1. Ca3P2 (space group P-3m1, no. 164), -1% uniaxial strain along [11-20]: PBEsol hole mass (harmonic mean over directions) 0.463 m_e, energy relative to the unstrained cell 0.166 meV/atom, uniaxial stress, positive in tension -0.269 GPa
2. GaAl2N3 (space group P3m1, no. 156), -3% biaxial strain in the (0001) plane, other dimensions held: LDA mean electron mass 0.33 m_e
3. Ba2LaNi3O7 (space group Pmmm, no. 47): PBE+U net moment 0.39 μB/atom
4. ZrGe2O6 (space group C222): PBE0@PBE calculated smallest direct gap 6.916 eV
5. HfZr3O8 (space group Immm, no. 71), on the lattice of HfNb3O8: BLYP calculated band gap 3.52 eV
6. HfZrSiGe (space group Pm, no. 6): r²SCAN+rVV10 calculated band gap 0.00 eV
7. Sb2Se2Te (space group R-3m, no. 166): PBE+D3(BJ) (remark: without LO-TO splitting) top optical phonon 193 cm-1
8. paraelectric LiTaO3: PBE (remark: doubtful) mean electron mass 0.64 m_e
9. GdTlO2 (space group Pnma, no. 62): PBE+U volume 18.3 Å³/atom
10. GeSi3C6 (space group Cm, no. 8): RPBE density of states within about 0.2 eV of the Fermi level 0.160 states/eV per atom
11. Nb2CN (space group I4/mmm, no. 139): r2SCAN density 7.980 g/cm³, mean distance to the nearest neighbour 2.189 Å, lattice constant a 4.437 Å, lattice constant c 17.91 Å
12. In3GaTe4 (space group I422, no. 97), +1% biaxial strain in the (001) plane: r2SCAN lattice constant a 8.554 Å, lattice constant c 7.155 Å, density 5.865 g/cm³, mean distance to the nearest neighbour 3.018 Å, shortest distance from Te to its first shell of neighbours 2.831 Å, longest distance from Te to its first shell of neighbours 2.831 Å
13. zincblende SiSn: r2SCAN volume 27.2 Å³/atom
14. In2Sb2Se3Te3 (space group Imm2, no. 44), -1% uniaxial strain along [001]: PBEsol energy relative to the unstrained cell 0.302 meV/atom, uniaxial stress, positive in tension -0.398 GPa
15. ScRh6C2S2 (space group Pm), +1% biaxial strain in the (100) plane: PET-OMat-S (machine-learned potential) energy relative to the unstrained cell 1.284 meV/atom, mean in-plane stress, positive in tension 1.489 GPa
16. Sr3Zr2O7 (space group I4/mmm, no. 139): PBE density 5.063 g/cm³, mean distance to the nearest neighbour 2.211 Å, lattice constant a 4.166 Å, lattice constant c 21.06 Å, mean distance from the Zr site to its 6 nearest neighbours 2.089 Å